Calculated properties

At the r2SCAN meta-GGA level, VCo₂Ni (space group R3̄m) (remark: doubtful) shows a mean atomic volume of 10.9 Å3/atom.